## wurtzite ZnO (P63mc), vacancy of Zn, charge +1, spin 3/2, about C3v symmetry, nucleus: Zn with 4 O at 1.94 to 2.01 Å, 2.01 Å from the atom with the most spin, mean of 3 alike
DD-PBE0 on HSE06 geometries results
remark: the isotropic part lacks core polarization
isotropic ⁶⁷Zn hyperfine coupling a: -6.41 MHz
axial ⁶⁷Zn hyperfine coupling b (A∥ = a + 2b): 0.79 MHz